{"compound": "ZnPt2In", "space_group": "#25", "method": "LDA (VWN)", "mean density of states in a window of roughly ±0.2 eV centred on EF [states/eV per atom]": 0.273, "mean Fermi speed [10⁵ m/s]": 10.47}
{"compound": "HfMo2SiC4", "space_group": "#156", "method": "DFT (PBEsol)", "mean density of states in a window of roughly ±0.2 eV centred on EF [states/eV per atom]": 0.375, "Hill-averaged shear modulus GH [GPa]": 75.63, "isotropic Young's modulus in the Voigt–Reuss–Hill (VRH) scheme [GPa]": 202.3, "second-order elastic constant C11 [GPa]": 354.6, "second-order elastic constant C12 [GPa]": 221.3, "second-order elastic constant C13 [GPa]": 108.0}
{"compound": "Ga4N3As", "space_group": "#156", "system": "+3% [1-100] uniaxial strain", "method": "MVS", "mean density of states in a window of roughly ±0.2 eV centred on EF [states/eV per atom]": 0.055}
{"compound": "VAuGa", "space_group": "P-62m", "method": "hybrid DFT (HSE06)", "remark": "not the ground state", "mean density of states in a window of roughly ±0.2 eV centred on EF [states/eV per atom]": 0.306, "spin polarization P close to the Fermi level [%]": 41.02, "maximum local spin moment [μB]": 2.546}
{"compound": "Sn3S3Se2Te", "space_group": "#156", "system": "lattice fixed to that of Zr3S3Se2Te", "method": "r2SCAN+rVV10", "mean density of states in a window of roughly ±0.2 eV centred on EF [states/eV per atom]": 0.152}
{"compound": "MgSc3Ru2", "space_group": "#123", "method": "DFT (PBEsol)", "remark": "doubtful", "mean density of states in a window of roughly ±0.2 eV centred on EF [states/eV per atom]": 0.658}
{"compound": "Cu2NiGeS4", "space_group": "#82", "method": "vdW-DF-cx", "mean density of states in a window of roughly ±0.2 eV centred on EF [states/eV per atom]": 0.762}
{"compound": "Zr2TiNbN4", "space_group": "#139", "method": "DFT-LDA", "mean density of states in a window of roughly ±0.2 eV centred on EF [states/eV per atom]": 0.433}
{"compound": "Ti3Mo3PtAl", "space_group": "#146", "method": "DFT-LDA", "mean density of states in a window of roughly ±0.2 eV centred on EF [states/eV per atom]": 0.962}
{"compound": "Zr3C2", "space_group": "#164", "system": "(11-20) in-plane biaxial strain of +0.75%", "method": "DFT (PBEsol)", "mean density of states in a window of roughly ±0.2 eV centred on EF [states/eV per atom]": 0.481, "ΔE vs. the undeformed cell [meV per atom]": 1.635, "average in-plane stress (tensile positive) [GPa]": 2.258}
{"compound": "Cu3Sn4", "space_group": "#12", "system": "+1.12% shear deformation between [100] and [010]", "method": "DFT (PBEsol)", "mean density of states in a window of roughly ±0.2 eV centred on EF [states/eV per atom]": 0.349, "ΔE vs. the undeformed cell [meV per atom]": 0.282, "tangential stress [GPa]": 0.399}
{"compound": "SnTe", "space_group": "#62", "system": "at 3 gigapascals", "method": "rVV10", "mean density of states in a window of roughly ±0.2 eV centred on EF [states/eV per atom]": 0.041}
{"compound": "TaCu", "space_group": "#65", "system": "lattice fixed to that of TaAl", "method": "DFT (PBEsol)", "mean density of states in a window of roughly ±0.2 eV centred on EF [states/eV per atom]": 0.896, "mean Fermi speed [10⁵ m/s]": 5.079, "polarization-averaged intraband plasma energy [eV]": 6.676, "orientationally averaged ρλ figure of merit [10⁻¹⁶ Ω m²]": 6.506}
{"compound": "YPd3Al2", "space_group": "#191", "method": "optB88-vdW", "mean density of states in a window of roughly ±0.2 eV centred on EF [states/eV per atom]": 0.532}
{"compound": "MgGa3", "space_group": "#123", "method": "DFT (r2SCAN)", "mean density of states in a window of roughly ±0.2 eV centred on EF [states/eV per atom]": 0.325, "mean Fermi speed [10⁵ m/s]": 13.21}
{"compound": "Sr2CuN2", "space_group": "#139", "method": "WC", "mean density of states in a window of roughly ±0.2 eV centred on EF [states/eV per atom]": 0.763}
{"compound": "LaPt2Sn2", "space_group": "I4/mmm", "method": "r2SCAN+SOC", "mean density of states in a window of roughly ±0.2 eV centred on EF [states/eV per atom]": 0.407}
{"compound": "Eu2O2Se", "space_group": "#164", "system": "-1% [11-20] uniaxial strain", "method": "SCAN+rVV10", "mean density of states in a window of roughly ±0.2 eV centred on EF [states/eV per atom]": 0.889, "spin polarization P close to the Fermi level [%]": 95.90, "maximum local spin moment [μB]": 6.125}
{"compound": "CdAlB4", "space_group": "#191", "method": "DFT (r2SCAN)", "mean density of states in a window of roughly ±0.2 eV centred on EF [states/eV per atom]": 0.142}
{"compound": "Nb5Pd", "space_group": "#65", "method": "AM05", "mean density of states in a window of roughly ±0.2 eV centred on EF [states/eV per atom]": 0.862}
{"compound": "InB3P3Sb", "space_group": "R3m", "method": "SOGGA", "mean density of states in a window of roughly ±0.2 eV centred on EF [states/eV per atom]": 0.198}
{"compound": "Zr2CoGe", "space_group": "P21/m", "method": "DFT (r2SCAN)", "mean density of states in a window of roughly ±0.2 eV centred on EF [states/eV per atom]": 0.902}
{"compound": "SrCaGa", "space_group": "P4/nmm", "method": "DFT (PBEsol)", "mean density of states in a window of roughly ±0.2 eV centred on EF [states/eV per atom]": 1.156}
{"compound": "VMoN", "space_group": "#129", "method": "r2SCAN+SOC", "mean density of states in a window of roughly ±0.2 eV centred on EF [states/eV per atom]": 0.571}